Calculations on Zn2CdMg2O5 (Imm2, #44) with MACE-MPA-0 (machine-learned potential) yield a ΔEf of -1.94 eV/atom.

Calculations on AlGaInN3 (P3m1, #156) with r2SCAN (remark: doubtful: it includes the strain energy of another functional's geometry) yield a ΔEf of -0.66 eV/atom.

With PET-OMAD-S (machine-learned potential), we obtain for Ca4Au2PbBi (R-3m) a ΔEf of -0.74 eV/atom.

Calculations on Ag2Pd2Y3Li (R-3m, #166) with PBE yield a ΔEf of -0.25 eV/atom.

Calculations on Ti2SrBaO6 (Cm, #8) with PBE yield a ΔEf of -3.13 eV/atom.

Calculations on InAl3O6 (R3) with SevenNet-0+D3(BJ) (machine-learned potential) yield a ΔEf of -2.72 eV/atom.

With PET-OMAD-S (machine-learned potential), we obtain for Ag10YK (P6/mmm, #191) a ΔEf of -0.02 eV/atom.

Calculations on MoTaN2 (P3m1, #156) with PET-OMat-S (machine-learned potential) yield a ΔEf of -0.49 eV/atom.

With MACE-MPA-0 (machine-learned potential), we obtain for AlBiLa2O6 (P4/mmm, #123) a ΔEf of -2.52 eV/atom.

With revPBE, we obtain for La2IrCuSb4 (P-4m2) a ΔEf of -0.63 eV/atom.

With PET-MAD-S 1.6 (machine-learned potential), we obtain for InB3N4 (P3m1, #156) a ΔEf of -0.38 eV/atom.

Calculations on Y2La4O9 (R3, #146) with PBEsol yield a ΔEf of -3.49 eV/atom.